## Cu<sub>2</sub>ZnSiSeSTe<sub>2</sub> (space group Cm)
HSE results
enthalpy of formation: -0.4 eV/atom

## BaCa<sub>2</sub>SrNb<sub>2</sub>O<sub>9</sub> (space group P-3m1)
GGA-PBEsol results
enthalpy of formation: -2.9 eV/atom

## SrNi<sub>2</sub>Si<sub>2</sub> (space group I4/mmm)
GGA-PBEsol results
enthalpy of formation: -0.6 eV/atom

## Mo<sub>3</sub>Rh (space group Fm-3m)
r²SCAN results
enthalpy of formation: 0.2 eV/atom

## ZrAl<sub>2</sub>Si<sub>2</sub> (space group P-3m1)
LDA results
enthalpy of formation: -0.3 eV/atom

## Co4AlIn2Ge (space group Pmmm)
PET-OMat-S (machine-learned potential) results
enthalpy of formation: 0.0 eV/atom

## platinum manganese (MnPt) (space group Pmma)
PET-OMat-S (machine-learned potential) results
remark: doubtful: it relaxed to a cell whose proportions differ from the given one's by over 8%
enthalpy of formation: -0.4 eV/atom

## Pb<sub>2</sub>Sn<sub>2</sub>ZnTe<sub>5</sub> (space group P3m1)
r2SCAN+SOC results
enthalpy of formation: -0.4 eV/atom

## Al3GaS4Te2 (space group Cm)
SOGGA results
enthalpy of formation: -0.6 eV/atom

## SnGe<sub>3</sub>O<sub>8</sub> (space group Immm)
revTPSS results
remark: doubtful: it includes the strain energy of another functional's geometry
enthalpy of formation: -1.7 eV/atom

## Ba<sub>2</sub>Ga<sub>3</sub>Al (space group Cm)
r²SCAN results
remark: doubtful: it includes the strain energy of another functional's geometry
enthalpy of formation: -0.5 eV/atom

## LuAg<sub>2</sub> (space group I4/mmm)
MS2 results
remark: doubtful: it includes the strain energy of another functional's geometry
enthalpy of formation: -0.3 eV/atom